compound; method; remark; electron barrier [eV]; hole barrier [eV]
BaNb4O6(001)/BeS(110); r2SCAN+rVV10 with HSE06 band edges; this method failed a lab check: a barrier's change between two metals on one substrate; 0.759; 3.32
NdCd(110)/HfSe2(0001); r2SCAN+rVV10 with HSE06 band edges; "this method failed a lab check: a barrier's change between two metals on one substrate; 4f levels left out"; 0.151; 0.848